Computed values

Compound	Space group	Functional	Calculated lowest direct energy gap with spin–orbit effects [eV]
CsTl2SeF	P2_1/m	r2SCAN+rVV10	1.13
BaHfF6	R-3m	r²SCAN	7.82
TlNbF6	Fm-3m	r²SCAN	4.56
RbYHgI6	P312	r2SCAN+rVV10	1.60
beta-Tl2UO2(TeO3)2	-	r2SCAN+rVV10	1.76
Ca4MgTe5	R-3m	r2SCAN+rVV10	2.62
Li2MgI2Br2	Cmmm	r2SCAN+rVV10	4.02
Ac2HgO2S2	P-3m1	r2SCAN+rVV10	2.01
CsK3ZnBi2	P6_3/mmc	r2SCAN+rVV10	0.55
SrCaMgSbP	Cmc2_1	r2SCAN+rVV10	1.26
C12H36AgBiI12N4	P-1	r2SCAN+rVV10	1.62
TlMgPO4·6H2O	Pmn21	r2SCAN+rVV10	4.73